Computed values

| compound | space group | theory | result |
|---|---|---|---|
| triclinic ZnGaON | P1 | r2SCAN meta-GGA | ⟨V$_{Bader}$⟩(Zn) 10.6 Å^3; ⟨V$_{Bader}$⟩(Ga) 9.3 Å^3; ⟨V$_{Bader}$⟩(O) 13.1 Å^3; ⟨V$_{Bader}$⟩(N) 13.8 Å^3 |
| Y2NiPt2 | Immm | r2SCAN meta-GGA | ⟨V$_{Bader}$⟩(Y) 15.3 Å^3; ⟨V$_{Bader}$⟩(Ni) 17.1 Å^3; ⟨V$_{Bader}$⟩(Pt) 25.6 Å^3 |
| monoclinic Ca$_{8}$Rh$_{2}$Pt intermetallic | Cm | r2SCAN meta-GGA | ⟨V$_{Bader}$⟩(Ca) 19.4 Å^3; ⟨V$_{Bader}$⟩(Rh) 57.8 Å^3; ⟨V$_{Bader}$⟩(Pt) 52.4 Å^3 |
| tetragonal BaAgAu$_{2}$In intermetallic | I-4m2 | r2SCAN meta-GGA | ⟨V$_{Bader}$⟩(Ba) 26.4 Å^3; ⟨V$_{Bader}$⟩(Ag) 22.0 Å^3; ⟨V$_{Bader}$⟩(Au) 27.6 Å^3; ⟨V$_{Bader}$⟩(In) 22.3 Å^3 |
| rhombohedral Sc$_{4}$Co$_{2}$CuGa intermetallic | R-3m | r2SCAN meta-GGA | ⟨V$_{Bader}$⟩(Sc) 11.3 Å^3; ⟨V$_{Bader}$⟩(Co) 21.9 Å^3; ⟨V$_{Bader}$⟩(Cu) 21.7 Å^3; ⟨V$_{Bader}$⟩(Ga) 23.9 Å^3 |
| tetragonal ordered Hf$_{0.2}$Ti$_{0.8}$Ru | P4/mmm | r2SCAN meta-GGA | ⟨V$_{Bader}$⟩(Hf) 12.4 Å^3; ⟨V$_{Bader}$⟩(Ti) 9.2 Å^3; ⟨V$_{Bader}$⟩(Ru) 20.0 Å^3 |
| monoclinic K(H$_{2}$SO$_{4}$)(HSO$_{4}$) | P2$_{1}$/c | r2SCAN meta-GGA | ⟨V$_{Bader}$⟩(K) 19.7 Å^3; ⟨V$_{Bader}$⟩(H) 1.4 Å^3; ⟨V$_{Bader}$⟩(S) 3.6 Å^3; ⟨V$_{Bader}$⟩(O) 17.4 Å^3 |
| Y6MgPd2 | Immm | r2SCAN meta-GGA | ⟨V$_{Bader}$⟩(Y) 23.6 Å^3; ⟨V$_{Bader}$⟩(Mg) 36.3 Å^3; ⟨V$_{Bader}$⟩(Pd) 33.8 Å^3 |
| cubic EuPd$_{2}$ intermetallic | Fd-3m | r2SCAN meta-GGA | ⟨V$_{Bader}$⟩(Eu) 18.8 Å^3; ⟨V$_{Bader}$⟩(Pd) 19.8 Å^3 |
| tetragonal Ca$_{5}$Mg$_{2}$Zn$_{2}$Ga intermetallic | P4/mbm | r2SCAN meta-GGA | ⟨V$_{Bader}$⟩(Ca) 16.9 Å^3; ⟨V$_{Bader}$⟩(Mg) 36.2 Å^3; ⟨V$_{Bader}$⟩(Zn) 40.9 Å^3; ⟨V$_{Bader}$⟩(Ga) 44.8 Å^3 |
| monoclinic La$_{2}$Rh$_{6}$Sb (lanthanum rhodium antimonide) | C2/m | r2SCAN meta-GGA | ⟨V$_{Bader}$⟩(La) 20.2 Å^3; ⟨V$_{Bader}$⟩(Rh) 18.3 Å^3; ⟨V$_{Bader}$⟩(Sb) 20.2 Å^3 |
| monoclinic Mg$_{2}$In$_{5}$Bi$_{4}$ intermetallic | P2/m | r²SCAN+rVV10 | ⟨V$_{Bader}$⟩(Mg) 7.9 Å^3; ⟨V$_{Bader}$⟩(In) 28.2 Å^3; ⟨V$_{Bader}$⟩(Bi) 37.9 Å^3 |
| tetragonal CaPt$_{2}$Sn$_{2}$ intermetallic | P4/nmm | r2SCAN meta-GGA | ⟨V$_{Bader}$⟩(Ca) 14.9 Å^3; ⟨V$_{Bader}$⟩(Pt) 27.4 Å^3; ⟨V$_{Bader}$⟩(Sn) 21.0 Å^3 |
| monoclinic CoZr$_{4}$S$_{8}$ (cobalt zirconium sulfide) | C2/m | r2SCAN meta-GGA | ⟨V$_{Bader}$⟩(Co) 11.4 Å^3; ⟨V$_{Bader}$⟩(Zr) 12.5 Å^3; ⟨V$_{Bader}$⟩(S) 25.6 Å^3 |
| cubic TlCu$_{6}$O$_{8}$Br | Fm-3m | r2SCAN meta-GGA | ⟨V$_{Bader}$⟩(Tl) 13.8 Å^3; ⟨V$_{Bader}$⟩(Cu) 10.3 Å^3; ⟨V$_{Bader}$⟩(Br) 31.4 Å^3; ⟨V$_{Bader}$⟩(O) 10.9 Å^3 |
| LaMg2PtGa | I4mm | r2SCAN meta-GGA | ⟨V$_{Bader}$⟩(La) 23.4 Å^3; ⟨V$_{Bader}$⟩(Mg) 7.5 Å^3; ⟨V$_{Bader}$⟩(Pt) 38.4 Å^3; ⟨V$_{Bader}$⟩(Ga) 34.0 Å^3 |
| Y3InB | Pm-3m | r2SCAN meta-GGA | ⟨V$_{Bader}$⟩(Y) 18.4 Å^3; ⟨V$_{Bader}$⟩(In) 50.1 Å^3; ⟨V$_{Bader}$⟩(B) 23.4 Å^3 |
| orthorhombic Rb$_{2}$CoF$_{5}$ (rubidium cobalt fluoride) | Pmmm | r²SCAN+U | ⟨V$_{Bader}$⟩(Rb) 25.2 Å^3; ⟨V$_{Bader}$⟩(Co) 7.1 Å^3; ⟨V$_{Bader}$⟩(F) 15.4 Å^3 |
| tetragonal CsLiZnS$_{2}$ (cesium lithium zinc sulfide) | I-4m2 | r2SCAN meta-GGA | ⟨V$_{Bader}$⟩(Cs) 35.0 Å^3; ⟨V$_{Bader}$⟩(Li) 3.3 Å^3; ⟨V$_{Bader}$⟩(Zn) 13.8 Å^3; ⟨V$_{Bader}$⟩(S) 31.9 Å^3 |
| triclinic AuIrF$_{6}$ (gold iridium fluoride) | P-1 | r²SCAN+rVV10 | ⟨V$_{Bader}$⟩(Au) 19.0 Å^3; ⟨V$_{Bader}$⟩(Ir) 11.8 Å^3; ⟨V$_{Bader}$⟩(F) 13.0 Å^3 |
| tetragonal Sr$_{2}$Pd$_{4}$InBi$_{3}$ intermetallic | P-4m2 | r²SCAN+rVV10 | ⟨V$_{Bader}$⟩(Sr) 20.3 Å^3; ⟨V$_{Bader}$⟩(Pd) 23.9 Å^3; ⟨V$_{Bader}$⟩(In) 23.3 Å^3; ⟨V$_{Bader}$⟩(Bi) 28.4 Å^3 |
| triclinic C$_{28}$H$_{24}$CoN$_{18}$ | P-1 | r²SCAN+rVV10 | ⟨V$_{Bader}$⟩(Co) 9.3 Å^3; ⟨V$_{Bader}$⟩(C) 9.4 Å^3; ⟨V$_{Bader}$⟩(N) 15.1 Å^3; ⟨V$_{Bader}$⟩(H) 5.9 Å^3 |
| CrPt6Ag | P4/mmm | r2SCAN meta-GGA | ⟨V$_{Bader}$⟩(Cr) 9.2 Å^3; ⟨V$_{Bader}$⟩(Pt) 16.5 Å^3; ⟨V$_{Bader}$⟩(Ag) 13.5 Å^3 |
| trigonal Mg$_{2}$Ga$_{2}$Te$_{2}$S$_{3}$ | P-3m1 | r²SCAN+rVV10 | ⟨V$_{Bader}$⟩(Mg) 6.0 Å^3; ⟨V$_{Bader}$⟩(Ga) 15.5 Å^3; ⟨V$_{Bader}$⟩(Te) 38.9 Å^3; ⟨V$_{Bader}$⟩(S) 31.4 Å^3 |